First-principles data

compound & space group & functional & E$_{form}$ [eV atom⁻¹] & experimental value \\
\hline
MgSc$_2$ZrTe$_6$ & P-31m & r2SCAN+rVV10 & -1.22 & - \\
delta-FeAl$_3$Si$_2$ & Pbcn & DFT-r2SCAN & -0.15 & - \\
RaPbS$_2$ & P2$_1$/c & DFT-r2SCAN & -1.48 & - \\
wurtzite AlN & P6$_3$mc & HSEsol & -1.60 & formation enthalpy -318.6 kJ/mol (hexagonal) \\
HfTe2 & Fd-3m & r2SCAN+rVV10 & -0.96 & - \\
ZnAl$_2$P$_2$S & Pca2$_1$ & DFT-r2SCAN & -0.82 & - \\
Sn$_4$Se$_9$ & C2/m & r2SCAN+rVV10 & -0.29 & - \\
Ca$_4$Sn$_3$Te$_7$ & R-3m & r2SCAN+rVV10 & -1.18 & - \\
CuVMo$_3$S$_8$ & Pnma & DFT-r2SCAN & -0.92 & - \\
Ag2BeSiSe4 & I-4 & r2SCAN+rVV10 & -0.47 & - \\
HfGe$_2$O$_6$ & P4$_2$/mnm & DFT-r2SCAN & -2.39 & - \\
ilmenite-type MgSnO$_3$ & R-3 & r2SCAN+rVV10 & -2.38 & - \\
MoO$_2$ & I4/m & r2SCAN+U & -1.93 & MoO2 (P21/c): formation enthalpy -588 kJ/mol (298 K) \\
CoNi7 & Fm-3m & DFT-r2SCAN & 0.00 & - \\
C$_2$H$_6$ON$_2$ & P2$_1$/c & r2SCAN+rVV10 & -0.43 & - \\
YBi$_2$ScO$_8$ & P2/c & r2SCAN+rVV10 & -2.21 & - \\
Tl$_2$Mg$_{10}$Cd$_4$InAlSe$_{16}$ & Pm & DFT-r2SCAN & -1.11 & - \\
Co2NiBeSi4 & R-3m & DFT-r2SCAN & -0.40 & - \\
YCuP$_2$S$_6$ & P2$_1$ & DFT-r2SCAN & -0.85 & - \\
NbV$_7$O$_{20}$ & P1 & DFT-r2SCAN & -2.51 & - \\
Ga$_2$TeSe & P-6m2 & r2SCAN+rVV10 & -0.51 & - \\
Cu2Ti5O12 & P21/c & r2SCAN+U+rVV10 & -2.74 & - \\
Ra$_{24}$Ba$_4$In$_{24}$OSe$_{19}$ & Cm & r2SCAN+rVV10 & -1.47 & - \\
In17RuMo2SbO36 & P1 & DFT-r2SCAN & -1.79 & - \\
Cs$_6$As$_2$Se$_7$ & P2$_1$/m & HSE06+D3 & -1.01 & - \\
PtTeO$_3$ & P2$_1$/m & vdW-DF-cx & -0.70 & - \\
TaNiP & Pnma & DFT-r2SCAN & -0.81 & - \\
Zr$_5$IrTe$_3$ & C2/m & DFT-r2SCAN & -0.89 & - \\
HfO$_2$ & R-3 & SCAN & -3.63 & HfO2 (monoclinic, P21/c): formation enthalpy -1117.6 kJ/mol, or -3.861 eV/atom (298 K, combustion calorimetry) \\
GdTi$_4$C$_2$O$_4$ & P2/c & DFT-r2SCAN & -2.47 & - \\
HgCd$_2$TeSe$_2$ & Cc & r2SCAN+rVV10 & -0.50 & - \\
Cs2LiPO4 & Pnma & DFT-r2SCAN & -2.44 & - \\